Crystal, Space group, Case, Functional, Remark, Result
Hg5Cu4Mn, #123, (001) in-plane biaxial strain of +2.4%, MS2, -, density of states within about 0.2 eV of the Fermi level 0.308 states/eV per atom; spin polarisation near the Fermi level -18.19 %; largest spin moment on one atom 4.057 μB
ZrV2Ti3Ge2Si, Amm2, -, vdW-DF-cx, "doubtful: the average over energy may be far from the value at the Fermi level itself, and can even change the other way", density of states within about 0.2 eV of the Fermi level 0.501 states/eV per atom
Ag2BaSi, #160, lattice parameters set to BaCu2Si values, r²SCAN, -, density of states within about 0.2 eV of the Fermi level 0.561 states/eV per atom; mean Fermi velocity 5.041 10⁵ m/s
MnCu2Ga, P4/mmm, -, r2SCAN-L, not the ground state; doubtful: it relaxed to a cell whose proportions differ from the given one's by over 8%, density of states within about 0.2 eV of the Fermi level 0.625 states/eV per atom; mean Fermi velocity 4.300 10⁵ m/s; spin polarisation near the Fermi level -30.80 %; largest spin moment on one atom 3.238 μB; energy relative to the Fm-3m structure 19.17 meV/atom